When a Co-on-Pt substitution in Pt-Au compound PtAu3 (P-6m2) (1-in-9 replacement) is calculated with HISS (remark: doubtful: the run may have ended in a false, metastable or unconverged electronic or spin state), the spin polarization near EF is -4.99 %, the net μ_spin per cell is 3.691 Bohr magnetons and the largest on-site spin moment is 2.361 Bohr magnetons.
We ran DFT-r2SCAN on V substituting for Cu in CuO (P42/mmc) (1 in 16) and found that its spin polarization near EF is 23.46 %, its net μ_spin per cell is 1.485 Bohr magnetons and its largest on-site spin moment is 1.373 Bohr magnetons.
When Fe substituting for Ru in BaRuO3 (P63mc) (16.7% Fe) is calculated with DFT-PBEsol, the spin polarization near EF is -4.96 %, the net μ_spin per cell is 0.972 Bohr magnetons and the largest on-site spin moment is 1.501 Bohr magnetons.
When a (100) slab of Ru-Rh compound RuRh8 (t_film ≈ 8 Å, surface ∥ parent {110}_cubic, outermost Rh → Ni) is calculated with DFT-PBEsol, the spin polarization near EF is -4.52 % and the largest on-site spin moment is 0.537 Bohr magnetons.
We ran DFT-PBEsol on the (100) surface plane of Mn-Ni-Cu compound MnNiCu2 (I-4m2) (3.6 Å thick film) (remark: doubtful) and found that its spin polarization near EF is -23.82 %.
When a neutral N interstitial in La-Co-Ni compound LaCoNi (P-6m2) (24-atom host supercell) is calculated with DFT (LDA), the spin polarization near EF is -5.06 %, the net μ_spin per cell is 2.12 Bohr magnetons and the largest on-site spin moment is 0.894 Bohr magnetons.
When the (110) surface plane of Fe-Co-Ni compound FeCoNi4 (Pmm2) (4.0 Å thick film) is calculated with DFT-PBEsol (remark: doubtful), the spin polarization near EF is -69.41 %.
We ran DFT-PBEsol on Ir substituting for Co in VCo2Ga (Fm-3m) (6.25% Ir) and found that its spin polarization near EF is 37.96 %, its net μ_spin per cell is 15.93 Bohr magnetons and its largest on-site spin moment is 0.976 Bohr magnetons.
When the Hf-Co-Pd-In compound HfCoPdIn (F-43m) is calculated with BLYP (remark: doubtful: the average over energy may be far from the value at the Fermi level itself, and can even change the other way), the spin polarization near EF is -9.47 %.
We ran DFT-r2SCAN on praseodymium nickel germanide (PrNiGe2) (Cmcm) and found that its spin polarization near EF is 44.13 % and its largest on-site spin moment is 1.967 Bohr magnetons.
When a neutral Cr vacancy in CeCr4Mn3O12 (Im-3) (40-atom cell) is calculated with DFT-PBEsol (remark: not the ground state; doubtful), the spin polarization near EF is 82.85 % and the net μ_spin per cell is 44 Bohr magnetons.
When the (100) surface plane of Ru-Ir-Co compound RuIr2Co (I4/mmm) (5.6 Å thick film) is calculated with N12 (remark: doubtful: the cells may be in different spin or electronic states, so their differences needn't come from the stated change), the spin polarization near EF is -1.54 % and the largest on-site spin moment is 0.909 Bohr magnetons.
We ran DFT-PBEsol on a neutral I vacancy defect in Eu2 I1 P1 (R-3m) (28-atom host supercell) and found that its spin polarization near EF is 97.27 %, its net μ_spin per cell is 98.81 Bohr magnetons and its largest on-site spin moment is 6.798 Bohr magnetons.
We ran DFT-r2SCAN on a Ni-on-Co substitution (site 5 of 6) in Co-Ag compound Co3Ag2 (P3m1) (with 16.7% nickel) and found that its spin polarization near EF is -60.73 %, its net μ_spin per cell is 10.1 Bohr magnetons and its largest on-site spin moment is 2.061 Bohr magnetons.
When the (10-10) surface plane of iron (Fe) (P6/mmm) (7.8 Å thick film) is calculated with SCAN+rVV10 (remark: doubtful), the spin polarization near EF is -53.25 %.
When a Cr-on-vanadium substitution in zirconium titanium vanadium nitride (Zr2TiVN4) (R3m) (1-in-4 replacement) is calculated with DFT-r2SCAN, the spin polarization near EF is 16.71 %, the net μ_spin per cell is 7.14 Bohr magnetons and the largest on-site spin moment is 2.459 Bohr magnetons.